According to HSE06 hybrid DFT, Nb4Ir [I4/m] has a bulk elastic modulus of 224 GPa.
At the PET-OMAD-S (machine-learned potential) level, SrCaMgAsP [Cmc2_1] shows a bulk elastic modulus of 44 GPa.
According to DFT (PBEsol), Tl2SBr2Cl4 [I4/mmm] has a bulk elastic modulus of 20 GPa.
At the DFT (PBEsol) level, La2GaSi2 [Immm] shows a bulk elastic modulus of 71 GPa.
According to DFT (PBEsol), RbAu3Te2 [P-3m1] has a bulk elastic modulus of 14 GPa.
At the DFT (PBEsol) level, Zr3Rh6Fe2Co [C2/m] (remark: not the ground state) shows a bulk elastic modulus of 181 GPa.
At the MACE-MPA-0 (machine-learned potential) level, Zr2FeRh [P4/mmm] shows a bulk elastic modulus of 141 GPa.
At the DFT (PBEsol) level, GaAl2Ge [R3m] shows a bulk elastic modulus of 66 GPa.
According to DFT (PBEsol), SrLaZn2Si2 [P-3m1] has a bulk elastic modulus of 67 GPa.
At the DFT (PBEsol) level, Ru3As10P2 [P-1] shows a bulk elastic modulus of 127 GPa.
According to DFT (PBEsol), InGaAl4P6 [P3m1] has a bulk elastic modulus of 82 GPa.
At the PET-OMAD-S (machine-learned potential) level, Sc6Os3RuAu2 [I4mm] shows a bulk elastic modulus of 139 GPa.
At the SevenNet-l3i5 (machine-learned potential) level, ordered K0.5Na0.5MgSn2O5F [C2/m] shows a bulk elastic modulus of 35 GPa.
At the PET-OMat-S (machine-learned potential) level, MoCo5 [P-62m] shows a bulk elastic modulus of 184 GPa.
According to DFT (PBEsol), SrOs2O6 [P-31m] has a bulk elastic modulus of 100 GPa.
According to rVV10, TiWSSe3 [P3m1] has a bulk elastic modulus of 47 GPa.
According to rVV10, Zr2SnSSe5 [P3m1] has a bulk elastic modulus of 35 GPa.
According to DFT (PBEsol), BaSe [P6_3/mmc] has a bulk elastic modulus of 39 GPa. Measurements on BaSe (NaCl type, Fm-3m) find a bulk modulus of 36 GPa (mean cation polyhedral modulus, equals crystal's by symmetry).
At the DFT (PBEsol) level, MgMoIr2 [P4/mmm] shows a bulk elastic modulus of 207 GPa.
According to DFT (PBEsol), B1 MgS has a bulk elastic modulus of 79 GPa. Measurements on MgS (Fm-3m) find a bulk modulus of 78.9 GPa.
According to DFT (PBEsol), Mn2GaB6 [R-3m] has a bulk elastic modulus of 208 GPa.
According to PET-OMAD-S (machine-learned potential), ordered Ba0.5Ca0.5C2N2S2 [C2] has a bulk elastic modulus of 23 GPa.
At the PET-OMat-S (machine-learned potential) level, NiAu2Sn2 [P-6m2] shows a bulk elastic modulus of 91 GPa.
According to PET-MAD-S 1.6 (machine-learned potential), OsRuP4 [P2/m] has a bulk elastic modulus of 155 GPa.
At the DFT (PBEsol) level, ordered Cd2Ta0.5Nb0.5N3 [C2] shows a bulk elastic modulus of 128 GPa.
According to DFT (PBEsol), MoAg2Cu [I4/mmm] has a bulk elastic modulus of 170 GPa.
According to DFT (PBEsol), HfZr2Ir6Pt3 [C2/m] has a bulk elastic modulus of 288 GPa.
At the MACE-MPA-0 (machine-learned potential) level, BaSr2Ga3Sn3H3 [R3] shows a bulk elastic modulus of 38 GPa.
According to DFT (PBEsol), Ta5Mo2 [R-3m] has a bulk elastic modulus of 226 GPa.
According to DFT (PBEsol), BeZn4Se5 [R3m] has a bulk elastic modulus of 67 GPa.
According to PET-OMAD-S+D3(BJ) (machine-learned potential), Ga2AlNP2 [P3m1] has a bulk elastic modulus of 103 GPa.
According to PET-OMAD-S (machine-learned potential), Mg4ZnO5 [R-3m] has a bulk elastic modulus of 171 GPa.